Computed values

When the reaction CoCp(CO)2 → Co(CO)2* + C5H5* (CoCp(CO)2 = dicarbonyl(cyclopentadienyl)cobalt) on a-Al2O3 with a surface OH coverage of 7.2 per nm² (1.11 nm² cell) is calculated with r2SCAN+rVV10 (remark: one patch of a glass that a learned potential made; other bonds change too; the saddle covers only part of the step; the slab has a lower form), the Bader atomic charge of the Al atom taking part in the reaction, at the transition state is 2.56 e, the Bader atomic charge of the O atom taking part in the reaction, at the transition state is -1.33 e and the Bader atomic charge of the Co atom taking part in the reaction, at the transition state is 0.88 e.